First-principles data

HfZr3O8 [P-4m2], Y substituting for Zr (site 1 of 2), 16.7% Y by DFT-HSE06 -> calculated widest band gap in the vicinity of the Fermi level 5.458 eV, calculated energy of the lowest unoccupied state relative to the highest occupied state 0.000 eV, total spin magnetic moment of the cell 1 Bohr magnetons, highest spin magnetic moment among all atomic sites 0.130 Bohr magnetons
strontium oxychloride [P6_3mc], neutral Cl vacancy (4-fold site), 44-atom supercell by DD-r²SCANH -> calculated widest band gap in the vicinity of the Fermi level 4.511 eV, calculated energy of the lowest unoccupied state relative to the highest occupied state 2.490 eV, total spin magnetic moment of the cell 1 Bohr magnetons, highest spin magnetic moment among all atomic sites 0.022 Bohr magnetons
In8P5As2Sb [Amm2] by DFT-HSE06 -> calculated widest band gap in the vicinity of the Fermi level 0.722 eV, calculated energy of the lowest unoccupied state relative to the highest occupied state 0.722 eV
Rb2GeCl4Br2 [I4/mmm], neutral Ge vacancy, 36-atom cell by PBEsol0 -> calculated widest band gap in the vicinity of the Fermi level 2.822 eV, calculated energy of the lowest unoccupied state relative to the highest occupied state 2.822 eV, total spin magnetic moment of the cell 4 Bohr magnetons, highest spin magnetic moment among all atomic sites 0.753 Bohr magnetons
CsFeCl4 [Pnma], neutral Li interstitial, 24-atom cell by WC -> calculated widest band gap in the vicinity of the Fermi level 1.258 eV, calculated energy of the lowest unoccupied state relative to the highest occupied state 0.000 eV
La4N2Se3 [C2/c], P substitutional on N, 1 out of 8 by DD-RSH-CAM+SOC -> calculated widest band gap in the vicinity of the Fermi level 2.108 eV, calculated energy of the lowest unoccupied state relative to the highest occupied state 2.108 eV
Li2H4O2BrI [Pmm2], neutral H vacancy (site 1 of 2), 40-atom supercell by vdW-DF2 -> calculated widest band gap in the vicinity of the Fermi level 2.895 eV, calculated energy of the lowest unoccupied state relative to the highest occupied state 0.322 eV
Cd3SnSe4 [I-42m], Al substitutional on Sn, 1 out of 4 by DFT-HSE06 -> calculated widest band gap in the vicinity of the Fermi level 0.864 eV, calculated energy of the lowest unoccupied state relative to the highest occupied state 0.000 eV